Crystal  Space group  Theory  Formation energy per atom [eV/atom]
In2Al2As3Bi  Pm  PET-MAD-S 1.6 (machine-learned potential)  -0.33